{"compound": "V_Si near the interface of SiO₂ on a strain-relaxed Si₀.₅Ge₀.₅(001) substrate", "system": "3.3 Å into the Si0.5Ge0.5 from interface 2, at a site bonded to 2 Ge + 2 Si", "method": "TASK", "remark": "one site in one model; shallow levels aren't counted; a nearby site is lower; a lower state of another sort isn't counted; includes a wider rearrangement of the stack", "stable charge state q at EF = EV (Si₀.₅Ge₀.₅) [e]": 0.00, "most stable defect charge when the Fermi energy is at the bottom of the Si₀.₅Ge₀.₅ conduction band [e]": -2}
{"compound": "Ge solute at the Σ5(310)[001] STGB in fcc Ir", "system": "most stable interstitial site, one solute atom per 0.94 nm²", "method": "r2SCAN", "remark": "this method missed its lab check", "segregation energy relative to a substitutional site in bulk Ir (negative = favorable segregation) [eV]": -0.50}
{"compound": "Ru", "space_group": "No. 194", "system": "randomly distributed substitutional Nb on Ru sites, 6.2 per 100 lattice sites", "method": "PBEsol", "RMS atomic displacement from lattice sites [angstrom]": 0.04, "maximum principal strain relative to the perfect crystal at equal volume, in any cell, ±2 percentage points [%]": 0.2}
{"compound": "α-cristobalite SiO₂(101) surface with 4.9 single silanol groups per nm²", "system": "band of the torsion of OH bonded to Ta (the lower in wavenumber of 2 such; one mode per cell) at the reacting site before the step Ta-O-H* + HfCl4 → Ta-O-HfCl3* + HCl (earlier: TaCl5 binds at O-H and loses Cl as HCl, then H2O replaces the grafted group's Cl with OH, releasing HCl (four times)), 1.6 nm² cell", "method": "r2SCAN+rVV10", "remark": "not checked against measurements; less sure, as it couples to atoms that were held", "infrared intensity I⊥ (per cell, field perpendicular to the surface plane) [km/mol]": 94}